## Bi2 Br2 Mg1 Mn1 Se4 (C2/m, monoclinic)
r²SCAN+rVV10 results
electron mass (along b): 0.20 m_e
electron mass (at 24° from the normal to the ab plane): 0.57 m_e
electron mass (at 13° from [10−1]): 1.4 m_e

## CuInTi4Se8 (R3m)
r²SCAN results
electron mass (in the ab plane): 6.0 m_e
electron mass (along c): 8.7 m_e

## Na4CrSbO6 (C2)
r²SCAN+U results
electron mass (at 6° from a): 0.48 m_e
electron mass (along b): 0.49 m_e
electron mass (at 6° from the normal to the ab plane): 0.59 m_e

## lanthanum orthotantalate (LaTaO$_4$) (P2$_1$/c, monoclinic)
r²SCAN results
electron mass (along c): 0.35 m_e
electron mass (along b): 0.73 m_e